Calculated properties

Task: estimate the hybrid DFT (HSE06) result for TiIrP (P2_1/m, no. 11).
Answer: calculated band gap with spin-orbit coupling 0.00 eV

Q: What does DFT (r2SCAN) give for Zr3TaCr8 (R3m)?
A: The calculated band gap with spin-orbit coupling is 0.00 eV.

Task: estimate the DFT (r2SCAN) result for Ta2VMn3 (P4/mmm, no. 123).
Answer: calculated band gap with spin-orbit coupling 0.00 eV

Q: What does DFT (r2SCAN) give for Ti8Sn2Sb (C2/m, no. 12)?
A: The calculated band gap with spin-orbit coupling is 0.00 eV.

Q: What does DFT (r2SCAN) give for Cs5RbAu2O (I4mm, no. 107)?
A: The calculated band gap with spin-orbit coupling is 0.00 eV.

Task: estimate the hybrid DFT (HSE06) result for HgTi2Se4 (C2/m, no. 12).
Answer: calculated band gap with spin-orbit coupling 0.00 eV

Q: What does r2SCAN+rVV10 give for RbTeCl6 (R-3m, no. 166)?
A: The calculated band gap with spin-orbit coupling is 0.00 eV.

Task: estimate the DFT (r2SCAN) result for HfZrTiNi2Pd2As4 (Pm, no. 6).
Answer: calculated band gap with spin-orbit coupling 0.00 eV

Task: estimate the DFT (r2SCAN) result for Zr9Ir7In14 (Fm-3m, no. 225).
Answer: calculated band gap with spin-orbit coupling 0.00 eV

Q: What does r2SCAN+U+rVV10 give for Rb2MnInI6 (P-1)?
A: The calculated band gap with spin-orbit coupling is 0.00 eV.

Q: What does hybrid DFT (HSE06) give for Ba8RhAs3Br4 (R-3m)?
A: The calculated band gap with spin-orbit coupling is 1.85 eV.

Q: What does DFT (r2SCAN) give for Th5Sn3 (P6_3/mcm, no. 193)?
A: The calculated band gap with spin-orbit coupling is 0.00 eV.

Task: estimate the DFT (r2SCAN) result for Sc2IrGe2 (P4/mbm, no. 127).
Answer: calculated band gap with spin-orbit coupling 0.00 eV

Q: What does DFT (r2SCAN) give for Sc2NiSn (P21/m)?
A: The calculated band gap with spin-orbit coupling is 0.00 eV.

Task: estimate the DFT (r2SCAN) result for Pd2PtZn4 (Cmmm, no. 65).
Answer: calculated band gap with spin-orbit coupling 0.00 eV

Q: What does DFT (r2SCAN) give for Zr4IrPt (P4/mcc, no. 124)?
A: The calculated band gap with spin-orbit coupling is 0.00 eV.